formula & symmetry & system & functional & remark & result \\
\hline
Sr3CoRh2Ir3Ge6 & #22 & - & MACE-MPA-0 (machine-learned potential) & - & E_form -0.7 eV/atom \\
Sn3C5 & P-43m & - & r²SCAN & - & atomic volume 13 A^3/atom \\
Fe3Si & Fm-3m & Pd substituting for Fe (next to 8 Fe), 8.33% Pd & DFT-LDA & - & mean density of states in a window of roughly ±0.4 eV centred on E_F 1.069 states/eV per atom; spin polarization P close to the Fermi level 16.22 %; total spin moment per cell 15.66 μB; highest spin magnetic moment among all atomic sites 2.352 μB \\
ZrPd7As2 & #69 & Au_Pd center (12-fold site), 1 in 21 & r2SCAN+SOC & doubtful: it includes the strain energy of another functional's geometry & ΔE_sub 0.6 eV \\
Hf4C3 & #166 & - & GGA-PBEsol & - & E_form -0.9 eV/atom \\
LaIr2Ga2 & #129 & (100)-oriented surface, 4.3 Å film & BLYP & - & mean density of states in a window of roughly ±0.2 eV centred on E_F 0.477 states/eV per atom \\
GeTiTe3 & #148 & - & rVV10 & - & E_form -0.3 eV/atom \\
Ca3Hg2AsP3 & #8 & - & PET-OMAD-S (machine-learned potential) & - & incompressibility 54 GPa \\
CoPdNi10 & #44 & neutral Pd_Ni center (site 6 of 7), 36-atom cell & GGA-PBEsol & - & mean density of states in a window of roughly ±0.4 eV centred on E_F 1.503 states/eV per atom; spin polarization P close to the Fermi level -68.44 %; total spin moment per cell 25.03 μB; highest spin magnetic moment among all atomic sites 1.810 μB \\
Hf3TiC2N2 & P4/mmm & neutral C vacancy (next to 6 Hf), 32-atom cell, from the pure elements & GGA-PBEsol & - & energy of formation 1.7 eV \\
NaSrCuF6 & P312 & - & PBEsol+D3(BJ) & - & highest spin magnetic moment among all atomic sites 1.112 μB \\
Y4CTe2 & C2/m & (001) surface, 14.6 Å film & r²SCAN & - & mean nearest-neighbour distance 2.631 Å; height difference between the highest and lowest nuclei in the film 12.16 Å; shortest interatomic distance d_min 2.326 Å \\
BaMgAsH & P3m1 & (11-20) surface, 6.8 Å film & GGA-PBEsol & - & E_vac − E_VBM 4.2 eV \\
In3As2Sb & #164 & neutral V_In center (next to 6 As), 24-atom cell, from the pure elements & r²SCAN & doubtful: it includes the strain energy of another functional's geometry & energy of formation 1.6 eV \\
Ce2GdMn6Si6 & #69 & - & GGA-PBEsol & - & mean density of states in a window of roughly ±0.4 eV centred on E_F 1.283 states/eV per atom; spin polarization P close to the Fermi level -4.91 %; highest spin magnetic moment among all atomic sites 6.784 μB; ΔH_mix relative to GdMn2Si2 (I4/mmm) and CeMn2Si2 (I4/mmm) -1.720 meV per atom \\
Y3InIr4O14 & R-3m & - & SevenNet-l3i5 (machine-learned potential) & - & atomic volume 12 A^3/atom \\